Calculated properties

When a random atom in amorphous phase of In-Ga-Zn-O with 3:2:1 cation stoichiometry (defect-free) is calculated with r2SCAN ΔSCF (remark: not checked against measurements; a learned potential made the glass), the O 1s ⟨ΔEb⟩ over 64 sites (zero at the mean O binding energy of the film without defects) is -0.05 eV, the O 1s core-level shift (CLS) from the mean O 1s BE of the defect-free film, minimum across 64 sites is -0.89 eV, the O 1s chemical shift with respect to the average O 1s binding energy in the defect-free film, highest of 64 sites is 0.66 eV, the 1σ of the O 1s CLS (N = 64 sites) is 0.36 eV, the average O 1s binding energy of the 16 sites bonded to 2 In and 1 Ga minus the average for O in the defect-free film is -0.07 eV and the average O 1s binding energy of the 6 sites bonded to 2 In and 2 Ga minus the average for O in the defect-free film is 0.31 eV.
When an O atom (bonded to 1 Si at 1.67 Å and 1 Al at 1.85 Å with an angle of 134°; 3.7 Å from the defect's centre; 0.2 Å into the amorphous Al2O3 from the interface) at interstitial H (charge -1; 0.9 Å into the Si from the interface) in a stack of Al2O3 on Si(001) is calculated with r2SCAN ΔSCF on HSE06 geometries (remark: atoms' shifts narrowly missed their lab check; one small model of the interface), the O 1s BE shift vs. the same atom without the defect is -1.64 eV.
When an O atom (bonded to 2 Si at 1.62 to 1.65 Å with an angle of 109°; 5.3 Å from the defect's centre; 2.0 Å into the amorphous SiO2 from the interface) at an O vacancy (charge 0; 6.2 Å into the amorphous SiO2 from the interface) in a stack of monoclinic HfO₂(001)/amorphous SiO₂ stack is calculated with r2SCAN ΔSCF on HSE06 geometries (remark: atoms' shifts narrowly missed their lab check; one small model of the interface; includes this model's interface dipole), the O 1s binding energy shift with respect to the average peak position within the monoclinic HfO₂ without the defect is 1.61 eV.
We ran r2SCAN ΔSCF on an O atom (of a hydroxyl; neighbours Ga at 1.84 Å (which has 4 O), Ga at 1.89 Å (5 O); H at 1.027 Å; 1.03 Å from the defect) at interstitial H (charge +1; as a hydroxyl; nearest metals Ga at 2.3 Å, Ga at 2.5 Å, In at 2.8 Å, Ga at 2.8 Å and In at 3.3 Å) in amorphous InGaO_x (In/Ga = 1/5) (remark: a learned potential made the glass; includes a lasting rearrangement of the glass; without the cell's charged background, about 0.2 eV higher per unit of positive charge) and found that its O 1s BE shift vs. mean O BE of the defect-free film is 1.04 eV.